α-cristobalite SiO2(101) with 4.9 single silanols per nm², band of the O-H stretch of OH bonded to Hf and Si (one mode per cell) at the reacting site before the step Hf-O-H* + Zr(NMe2)4 → Hf-O-Zr(NMe2)3* + HNMe2 (earlier: HfCl4 binds at O-H and loses Cl as HCl, then H2O replaces the grafted group's Cl with OH, releasing HCl (three times)), 1.6 nm² cell by PBEsol (remark: such values missed their lab check in r2SCAN+rVV10) => harmonic vibrational frequency 3541 1/cm